Compound  System  Method  A(¹³C) principal value (smallest in magnitude) [MHz]  Intermediate-magnitude principal value of the ¹³C hyperfine tensor [MHz]  ¹³C hyperfine principal value A_zz (largest in magnitude) [MHz]  Core contribution to A_iso(¹³C) [MHz]
4H-SiC  (Vac(Si) + N(C)) complex, 4H polytype, charge -1, spin 1, on the hexagonal site of C and the quasi-cubic site of Si, about Cs symmetry, nucleus: C with 3 Si at 1.82 to 1.84 Å, with the most spin, mean of 2 alike  HSE06 hybrid DFT  35.7  36.4  108  -27.6
cubic diamond (C)  (Vac(C) + O(C)) complex, charge -2, spin 1, about Cs symmetry, nucleus: C with 4 C at 1.54 to 1.55 Å, 5.14 Å from the atom with the most spin, mean of 2 alike  HSE06 hybrid DFT  12.0  12.1  17.3  -1.55